Calculated properties

We ran PBEsol on LaGa₂Ge₂ [P3̄m1] and found that its density of states within about 0.4 eV of the Fermi level is 0.346 states/eV per atom.
We ran r2SCAN on a Cd substitutional on Zn in Y₅AgZn₂ [Fmmm] (1 in 8) and found that its lattice constant a is 10.46 Å, its lattice constant b is 10.48 Å, its lattice constant c is 15.35 Å, its mean distance from the doped site to its nearest neighbour is 2.647 Å and its change in volume per atom is 1.016 %.
When the (110) surface plane of fluorite PaO₂ (7.6 Å film) is calculated with HSE06, the work function is 2.3 eV.
We ran r2SCAN+rVV10 on a neutral W vacancy defect (next to 6 Se) in TaWSSe₃ [P3m1] (36-atom cell) and found that its density of states within about 0.4 eV of the Fermi level is 0.550 states/eV per atom.
When a Gd substitutional on Lu in monoclinic fergusonite LuNbO₄ (1 in 4) is calculated with MACE-MPA-0 (machine-learned potential), the substitution energy is 0.4 eV.
When a neutral Te vacancy defect (4-fold site) in a sheet of TaMnTe₂ (32-atom cell) is calculated with PBEsol, the height between the outermost atoms is 4.640 Å, the mean outward shift of the defect site's first shell of neighbours is -0.008 Å and the largest shift of a host atom is 0.182 Å.
When the (110) surface plane of Ti₅Pd [P4/mmm] (4.1 Å film) is calculated with r2SCAN+rVV10, the surface energy is 2.0 J/m2.
We ran SOGGA on Ir₄CuAl₅ [P4/mmm] and found that its density of states within about 0.2 eV of the Fermi level is 0.198 states/eV per atom.